WMoTe2SSe, sheet by CHGNet 0.3.0 (machine-learned potential) -> alloy formation energy referenced to the corresponding WMoS3Se and WMoTe3Se sheets 8.864 meV/atom